Simulation summary

Ga₄AlPAs₄ [R3m] / DFT (LDA) / conduction-band effective mass: 0.04 m_0
Ti₄C₂AsP [P6̄m2] / HISS / DOS near EF (about ±0.2 eV): 0.462 states/eV per atom